Calculated properties

1. monoclinic hafnium(IV) oxide (No. 14), titanium–zirconium complex (Ti_Hf–Zr_Hf), charge -1, spin 1/2, about C1 symmetry, nucleus: Hf with 7 O at 2.04 to 2.29 Å, 3.22 Å from the atom with the most spin: PBEsol on HSE06 geometries (remark: hardly checked against measurements for such a metal; the isotropic part lacks core polarization) ¹⁷⁷Hf isotropic hyperfine parameter a_iso 2.45 MHz, axial part (A∥ − A_iso)/2 of the ¹⁷⁷Hf hyperfine tensor 0.16 MHz